First-principles data

* Zr5RhZn4 in #123: DFT (r2SCAN) average interband contribution to Im(ε) in the 800–2500 nm range 37